| Compound | Space group | Method | Formation energy from the elements [eV atom⁻¹] | expt. |
|---|---|---|---|---|
| B4Mo3Ti3 | #38 | r²SCAN | -0.7 | - |
| O3P2 | #14 | r2SCAN+rVV10 | -1.6 | P4O6 (monoclinic, P21/m): formation enthalpy -1640 kJ/mol (298 K) |
| Cl2GdH | #194 | r2SCAN+rVV10 | -2.1 | - |
| YPd2Zn | Pmmn | r²SCAN | -0.8 | - |
| Rb3Mg2CdCl9 | P-3m1 | r2SCAN+rVV10 | -2.1 | - |
| Br2LaO2Y | #99 | r2SCAN+rVV10 | -3.3 | - |
| C18H32CuN2O16 | #2 | r2SCAN+rVV10 | -0.6 | - |
| C6H18Cl2O6P2Pd | #9 | r2SCAN+rVV10 | -0.6 | - |
| NbS2Se4V2 | #156 | r2SCAN+rVV10 | -1.0 | - |
| ScNb2Ga2 | P4/mbm | r²SCAN | -0.4 | - |
| C10H13N3O6 | #1 | r2SCAN+rVV10 | -0.5 | - |
| GeTi3 | #221 | r²SCAN | -0.4 | - |